Calculated properties

Zr4RuCu (Cmmm), +1% biaxial strain in the (100) plane
functional: PET-OMAD-S (machine-learned potential)
minimum optical phonon frequency ω_min at the Γ point (imaginary modes negative): 87.80 cm-1